| formula | case | method | remark | electron binding energy of occupied level 10, numbered downward from the highest with degenerate levels taken together [eV] | electron binding energy of occupied level 11, numbered downward from the highest with degenerate levels taken together [eV] | electron binding energy of occupied level 12, numbered downward from the highest with degenerate levels taken together [eV] |
|---|---|---|---|---|---|---|
| gaseous GeCl3(NH2) | name: aminotrichlorogermane | G0W0@ωB97X-D3(BJ)//ωB97X-D3(BJ) | not checked against measurements | 25.2 | 26.4 | 27.8 |